Computed values

r2SCAN+rVV10 with HSE06 band edges predicts that interstitial H in AlSb (space group F-43m) (in the growth that favours it most, with chemical potentials relative to the elements of -0.71 eV for H) (remark: not checked against measurements) has a defect formation energy of the +1 charge state for E_F at the valence band edge of 1.33 eV, a defect formation energy of the 0 charge state for E_F at the valence band edge of 2.49 eV, a defect formation energy of the -1 charge state for E_F at the valence band edge of 2.65 eV and a defect formation enthalpy with the Fermi energy at midgap of 1.77 eV. r2SCAN+rVV10 with HSE06 band edges gives a B(Se) center in 2H-MoSe2 (in the growth that favours it most, with chemical potentials relative to the elements of -0.07 eV for B and -0.51 eV for Se) (remark: not checked against measurements) a defect formation energy of the 0 charge state for E_F at the valence band edge of 3.08 eV, a defect formation energy of the -1 charge state for E_F at the valence band edge of 3.38 eV and a defect formation enthalpy with the Fermi energy at midgap of 2.68 eV. r2SCAN with HSE06 band edges predicts that a Mo(i) center in zinc-blende CdS (space group F-43m, #216) (in the growth that favours it most, with chemical potentials relative to the elements of 0 eV for Mo) (remark: a lower state may be missing; not checked against measurements) has a defect formation energy of the +2 charge state for E_F at the valence band edge of 0.71 eV and a defect formation energy of the +1 charge state for E_F at the valence band edge of 2.16 eV. HSE06 hybrid DFT predicts that a Hf(C) center in zinc-blende SiC (with the pure elements as reservoirs) (remark: a hybrid suits this metal reservoir poorly; not checked against measurements) has a defect formation energy of the 0 charge state for E_F at the valence band edge of 9.32 eV. r2SCAN with HSE06 band edges predicts that a Ru(Be) center in wurtzite BeO (space group P63mc, #186) (in the growth that favours it most, with chemical potentials relative to the elements of 0 eV for Ru and -4.16 eV for Be) (remark: not converged with the cell's size; not checked against measurements) has a defect formation energy of the +1 charge state for E_F at the valence band edge of 1.45 eV, a defect formation energy of the 0 charge state for E_F at the valence band edge of 5.45 eV, a defect formation energy of the -1 charge state for E_F at the valence band edge of 11.16 eV, a defect formation energy of the -2 charge state for E_F at the valence band edge of 18.91 eV and a defect formation enthalpy with the Fermi energy at midgap of 5.45 eV. r2SCAN with HSE06 band edges predicts that a Ru(Al) center in alpha-Al2O3 (in the growth that favours it most, with chemical potentials relative to the elements of 0 eV for Ru and -5.57 eV for Al) (remark: not checked against measurements) has a defect formation energy of the +2 charge state for E_F at the valence band edge of -3.31 eV, a defect formation energy of the +1 charge state for E_F at the valence band edge of -1.48 eV, a defect formation energy of the 0 charge state for E_F at the valence band edge of 1.51 eV, a defect formation energy of the -1 charge state for E_F at the valence band edge of 6.05 eV, a defect formation energy of the -2 charge state for E_F at the valence band edge of 14.04 eV and a defect formation energy of the -3 charge state for E_F at the valence band edge of 22.06 eV. HSE06 hybrid DFT gives a Ta(i) center in C-type Y2O3 (with the pure elements as reservoirs) (remark: a lower state may be missing; a hybrid suits this metal reservoir poorly; not checked against measurements) a defect formation energy of the +4 charge state for E_F at the valence band edge of -8.53 eV, a defect formation energy of the +3 charge state for E_F at the valence band edge of -5.56 eV, a defect formation energy of the +2 charge state for E_F at the valence band edge of -2.33 eV, a defect formation energy of the +1 charge state for E_F at the valence band edge of 1.96 eV, a defect formation energy of the 0 charge state for E_F at the valence band edge of 6.59 eV and a defect formation energy of the -1 charge state for E_F at the valence band edge of 11.68 eV. r2SCAN with HSE06 band edges predicts that an As(i) center in c-BN (in the growth that favours it most, with chemical potentials relative to the elements of 0 eV for As) (remark: a lower state may be missing; an unsure finite-size correction; the guest may have taken a host atom's site; not checked against measurements) has a defect formation energy of the +3 charge state for E_F at the valence band edge of 11.54 eV. r2SCAN with HSE06 band edges gives a H(i) center in A-La2O3 (in the growth that favours it most, with chemical potentials relative to the elements of -0.71 eV for H) (remark: a lower state may be missing; not checked against measurements) a defect formation energy of the +1 charge state for E_F at the valence band edge of -1.76 eV, a defect formation energy of the -1 charge state for E_F at the valence band edge of 4.66 eV and a defect formation enthalpy with the Fermi energy at midgap of 0.88 eV. r2SCAN with HSE06 band edges gives substitutional Br on the As site in cubic gallium monoarsenide (in the growth that favours it most, with chemical potentials relative to the elements of -1.31 eV for Br and -0.9 eV for As) (remark: not checked against measurements) a defect formation energy of the +2 charge state for E_F at the valence band edge of 0.30 eV, a defect formation energy of the 0 charge state for E_F at the valence band edge of 2.85 eV and a defect formation enthalpy with the Fermi energy at midgap of 1.66 eV. r2SCAN with HSE06 band edges gives Cl on O's site in B-Nb2O5 (space group C2/c) (on the 8f site with 2 Nb neighbours at a mean 1.94 Å, in the growth that favours it most, with chemical potentials relative to the elements of -1.6 eV for Cl and -3.19 eV for O) (remark: not converged with the cell's size; not checked against measurements) a defect formation energy of the +1 charge state for E_F at the valence band edge of -2.01 eV and a defect formation enthalpy with the Fermi energy at midgap of 0.02 eV. r2SCAN with HSE06 band edges + a polaron self-interaction correction predicts that a Mg(i) center in ferroelectric orthorhombic ZrO2 (in the growth that favours it most, with chemical potentials relative to the elements of -0.58 eV for Mg) (remark: a lower state may be missing; not checked against measurements) has a defect formation energy of the +1 charge state for E_F at the valence band edge of -0.27 eV. r2SCAN with HSE06 band edges predicts that a Zr(Si) center in zinc-blende Ge0.5Si0.5 (in the growth that favours it most, with chemical potentials relative to the elements of -1.99 eV for Zr and 0 eV for Si) (remark: the defect may not keep this charge in a larger cell; not checked against measurements) has a defect formation energy of the +1 charge state for E_F at the valence band edge of 3.93 eV and a defect formation energy of the -2 charge state for E_F at the valence band edge of 6.74 eV. r2SCAN+rVV10 with HSE06 band edges predicts that a H(Te) center in α-As2Te3 (on the 4i site with 3 As neighbours at a mean 2.80 Å, in the growth that favours it most, with chemical potentials relative to the elements of -0.71 eV for H and -0.01 eV for Te) (remark: a lower state may be missing; not checked against measurements) has a defect formation energy of the +1 charge state for E_F at the valence band edge of 1.22 eV, a defect formation energy of the 0 charge state for E_F at the valence band edge of 1.85 eV, a defect formation energy of the -1 charge state for E_F at the valence band edge of 2.39 eV and a defect formation enthalpy with the Fermi energy at midgap of 1.60 eV. r2SCAN+rVV10 with HSE06 band edges + a hydrogenic model with r2SCAN's band mass predicts that Br on As's site in zinc-blende InAs (space group F-43m) (in the growth that favours it most, with chemical potentials relative to the elements of -1.27 eV for Br and -0.52 eV for As) (remark: not checked against measurements) has a defect formation energy of the +1 charge state for E_F at the valence band edge of 0.34 eV and a defect formation energy of the 0 charge state for E_F at the valence band edge of 0.77 eV. r2SCAN+rVV10 with HSE06 band edges predicts that a B(i) center in ordered InAs0.25P0.75 (space group P-43m, #215) (an ordered alloy, in the growth that favours it most, with chemical potentials relative to the elements of -0.28 eV for B) (remark: a lower state may be missing; not checked against measurements) has a defect formation energy of the +3 charge state for E_F at the valence band edge of 2.50 eV, a defect formation energy of the +2 charge state for E_F at the valence band edge of 2.79 eV, a defect formation energy of the +1 charge state for E_F at the valence band edge of 2.88 eV, a defect formation energy of the 0 charge state for E_F at the valence band edge of 3.97 eV, a defect formation energy of the -1 charge state for E_F at the valence band edge of 5.26 eV and a defect formation enthalpy with the Fermi energy at midgap of 3.46 eV. r2SCAN with HSE06 band edges predicts that interstitial Li in monoclinic HfO2 (space group P21/c) (in the growth that favours it most, with chemical potentials relative to the elements of -0.48 eV for Li) (remark: a lower state may be missing; not checked against measurements) has a defect formation energy of the +1 charge state for E_F at the valence band edge of -3.29 eV and a defect formation enthalpy with the Fermi energy at midgap of -0.45 eV. r2SCAN with HSE06 band edges gives a Co(i) center in B4 ZnO (in the growth that favours it most, with chemical potentials relative to the elements of 0 eV for Co) (remark: a lower state may be missing; an unsure finite-size correction; not checked against measurements) a defect formation energy of the +3 charge state for E_F at the valence band edge of -1.20 eV. r2SCAN with HSE06 band edges + a polaron self-interaction correction gives a Na(Al) center in ordered Ga0.125Al0.875N (space group Cm, #8) (an ordered alloy, on the 2a site with 4 N neighbours at a mean 1.90 Å, in the growth that favours it most, with chemical potentials relative to the elements of -0.15 eV for Na and -2.23 eV for Al) (remark: a lower state may be missing; not converged with the cell's size; not checked against measurements) a defect formation energy of the -1 charge state for E_F at the valence band edge of 6.64 eV. r2SCAN+rVV10 with HSE06 band edges predicts that a Cu(i) center in As2Se3 (space group C2/m, #12) (in the growth that favours it most, with chemical potentials relative to the elements of -0.25 eV for Cu) (remark: a lower state may be missing; the defect may not keep this charge in a larger cell; not checked against measurements) has a defect formation energy of the +2 charge state for E_F at the valence band edge of 0.26 eV. r2SCAN+rVV10 with HSE06 band edges gives a Li(Mo) center in molybdenite (MoS2) (space group P63/mmc, #194) (in the growth that favours it most, with chemical potentials relative to the elements of -2.27 eV for Li and -2.97 eV for Mo) (remark: a lower state may be missing; not checked against measurements) a defect formation energy of the -2 charge state for E_F at the valence band edge of 5.11 eV. r2SCAN with HSE06 band edges predicts that an Er(Si) center in Si2ON2 (space group Cmc21, #36) (in the growth that favours it most, with chemical potentials relative to the elements of -4.05 eV for Er and -1.6 eV for Si) (remark: not converged with the cell's size; an unsure finite-size correction; the guest's 4f shell is frozen; not checked against measurements) has a defect formation energy of the +3 charge state for E_F at the valence band edge of 4.31 eV. r2SCAN+rVV10 with HSE06 band edges + a hydrogenic model with r2SCAN's band mass gives a Te(Sb) center in zinc-blende InSb (in the growth that favours it most, with chemical potentials relative to the elements of -0.88 eV for Te and -0.41 eV for Sb) (remark: an unsure finite-size correction; not checked against measurements) a defect formation energy of the 0 charge state for E_F at the valence band edge of 0.11 eV. r2SCAN with HSE06 band edges predicts that a Pt(Ga) center in ZnInGaO4 (space group R3m, #160) (in the growth that favours it most, with chemical potentials relative to the elements of 0 eV for Pt and -3.53 eV for Ga) (remark: not checked against measurements) has a defect formation energy of the +1 charge state for E_F at the valence band edge of 1.03 eV, a defect formation energy of the 0 charge state for E_F at the valence band edge of 2.17 eV, a defect formation energy of the -1 charge state for E_F at the valence band edge of 4.31 eV and a defect formation enthalpy with the Fermi energy at midgap of 2.17 eV. r2SCAN with HSE06 band edges gives a Co(Al) center in w-AlN (in the growth that favours it most, with chemical potentials relative to the elements of 0 eV for Co and -2.23 eV for Al) (remark: an unsure finite-size correction; not checked against measurements) a defect formation energy of the -3 charge state for E_F at the valence band edge of 16.90 eV. r2SCAN with HSE06 band edges gives an Ar(i) center in ferroelectric LiTaO3 (space group R3c, #161) (in the growth that favours it most, with chemical potentials relative to the elements of 0 eV for Ar) (remark: a lower state may be missing; the guest may have taken a host atom's site; an unsure finite-size correction; not checked against measurements) a defect formation energy of the +4 charge state for E_F at the valence band edge of -1.00 eV. r2SCAN+rVV10 with HSE06 band edges predicts that Sn on Te's site in zinc-blende CdTe (space group F-43m) (in the growth that favours it most, with chemical potentials relative to the elements of 0 eV for Sn and -1.03 eV for Te) (remark: an unsure finite-size correction; not checked against measurements) has a defect formation energy of the +4 charge state for E_F at the valence band edge of 1.05 eV. r2SCAN with HSE06 band edges gives a C(i) center in α-AlF3 (in the growth that favours it most, with chemical potentials relative to the elements of 0 eV for C) (remark: a lower state may be missing; an unsure finite-size correction; not checked against measurements) a defect formation energy of the +3 charge state for E_F at the valence band edge of -3.07 eV and a defect formation energy of the +2 charge state for E_F at the valence band edge of -1.39 eV. r2SCAN with HSE06 band edges gives a Mg(Hf) center in ordered Hf0.5Zr0.5O2 (space group P21, #4) (an ordered alloy, in the growth that favours it most, with chemical potentials relative to the elements of -4.85 eV for Mg and -9.21 eV for Hf) (remark: not checked against measurements) a defect formation energy of the +2 charge state for E_F at the valence band edge of 2.32 eV, a defect formation energy of the +1 charge state for E_F at the valence band edge of 2.87 eV, a defect formation energy of the 0 charge state for E_F at the valence band edge of 3.02 eV, a defect formation energy of the -1 charge state for E_F at the valence band edge of 4.41 eV, a defect formation energy of the -2 charge state for E_F at the valence band edge of 5.55 eV and a defect formation enthalpy with the Fermi energy at midgap of -0.15 eV. r2SCAN with HSE06 band edges predicts that H on O's site in rhombohedral BaTiO3 (space group R3m) (in the growth that favours it most, with chemical potentials relative to the elements of -0.71 eV for H and -5.41 eV for O) (remark: not checked against measurements) has a defect formation energy of the +1 charge state for E_F at the valence band edge of -3.72 eV and a defect formation enthalpy with the Fermi energy at midgap of -1.74 eV. HSE06 hybrid DFT gives a Hf(Ca) center in alpha-CaF2 (with the pure elements as reservoirs) (remark: a hybrid suits this metal reservoir poorly; not checked against measurements) a defect formation energy of the -2 charge state for E_F at the valence band edge of 22.96 eV. r2SCAN with HSE06 band edges predicts that a Zr(Mg) center in tetragonal MgF2 (in the growth that favours it most, with chemical potentials relative to the elements of 0 eV for Zr and -1.38 eV for Mg) (remark: an unsure finite-size correction; not checked against measurements) has a defect formation energy of the +2 charge state for E_F at the valence band edge of -10.51 eV and a defect formation enthalpy with the Fermi energy at midgap of -1.04 eV.